Formula; Space group; Method; Calculated density [g/cc]; Signed distance to the hull of all other phases (positive above) [meV/atom]; experimental value
molybdenite (molybdenum(IV) sulfide); P63/mmc; r2SCAN+D4; 4.83; -252; density = 4.9982 g/cm³ (molybdenite, 299 K, X-ray diffraction)